First-principles data

Calculations on a neutral Zr vacancy in Zr2AlN (space group R-3m) (52-atom cell) with optB88-vdW yield a mean density of states in a window of roughly ±0.4 eV centred on E_F of 0.399 states/eV per atom.
Calculations on the Mo-W-Au compound MoWAu₄ (space group Amm2) with MACE-MPA-0 (machine-learned potential) yield an enthalpy of mixing ΔH_mix from the Cmcm end members MoAu₂ and WAu₂ of -5.363 meV/atom.
Calculations on the point defect Si_As in MgPd₇As₂Te₂ (space group I4/mmm) (substituted fraction x = 1/4) with r²SCAN+SOC yield a mean density of states in a window of roughly ±0.4 eV centred on E_F of 0.402 states/eV per atom.
Calculations on the neutral point defect Xeᵢ in strontium lanthanum copper arsenide (SrLaCu₂As₂) (space group P3̄m1) (24-atom supercell, elemental reference states) with PET-OMAD-S (machine-learned potential) yield a defect formation enthalpy ΔH_f of 5.73 eV.
With BEEF-vdW, we obtain for the Ir-In compound IrIn₃ (space group P4₂/mnm) a mean density of states in a window of roughly ±0.4 eV centred on E_F of 0.323 states/eV per atom.
With HSE06, we obtain for Y₃GaSe₄S₂ (space group P1) an enthalpy of formation of -1.84 eV atom⁻¹.
With WC, we obtain for a (100)-oriented surface of zirconium titanium silicide (ZrTiSi) (space group P4/nmm) (thickness t = 3.8 Å) a mean density of states in a window of roughly ±0.2 eV centred on E_F of 1.544 states/eV per atom.
With HSE06, we obtain for the Ir-Sn compound IrSn₄ (space group C2/m) a mean density of states in a window of roughly ±0.4 eV centred on E_F of 0.275 states/eV per atom.